[rev-vdW-DF2//r2SCAN+rVV10] clean Si(001)-2×1, strained by −3.0% in its plane, neutral Pb atom on Si's site, 2.22 nm² cell (remark: r2SCAN+rVV10 missed its lab check): segregation energy to the 6th atomic layer from the 9th (negative = energetically favored) = -0.05 eV
[HSE06-D3(BJ)//r2SCAN+rVV10] H-covered Si(001)-2×1, strained by −3.0% in its plane, neutral Ga atom on Si's site, 2.22 nm² cell (remark: r2SCAN+rVV10 missed its lab check; its electronic state is in doubt): surface segregation energy from the 9th to the 6th atomic layer, negative if favored = 0.01 eV, segregation energy from the ninth atomic layer to the top atomic layer, with that site's H gone to the gas as ½ H2 (negative if favourable) = -0.31 eV
[r2SCAN+rVV10] H-covered Si(001)-2×1, strained by −1.5% in its plane, neutral In atom on Si's site, 2.29 nm² cell (remark: this method missed its lab check): surface segregation energy from the 9th to the 6th atomic layer, negative if favored = -0.03 eV, segregation energy from the ninth atomic layer to the top atomic layer, with that site's H gone to the gas as ½ H2 (negative if favourable) = -0.61 eV
[r2SCAN+rVV10] clean Si(001)-2×1, with its top layer of Ge, neutral S atom on Si's site, 2.36 nm² cell (remark: this method missed its lab check; its electronic state is in doubt; may include the trapping of the dopant's carrier; the dopant has lost some of that site's bonds): segregation energy to the 6th atomic layer from the 9th (negative = energetically favored) = -0.17 eV